DFT results

DFT-PBEsol run on Ru4Al3Si in Pmmm (remark: without LO-TO splitting) finished: ω_max(Γ) = 369 cm-1